clean tungsten (110) surface, reaction Hf(MeCp)2Me(OMe) → C14H19HfO* + H* (by C-H scission; Hf(MeCp)2Me(OMe) = methoxo(methyl)bis(methylcyclopentadienyl)hafnium), in-plane cell area 1.13 nm², pressure of the gas 10 Pa by transition-state theory on r2SCAN+rVV10 (remark: this method missed its lab check on sticking probabilities; crowded by its periodic images; with estimated vibrations) -> log10 of the reverse rate constant in s⁻¹ (250 °C) 3.1, log10 of the reaction probability per collision (250 °C) 0.0